First-principles data

PBEsol+D3(BJ) run on Al3GaP2Bi2 (C2) finished: Al2PBi–Ga2PBi mixing energy (I-42d endmembers as reference) = 1.997 meV per atom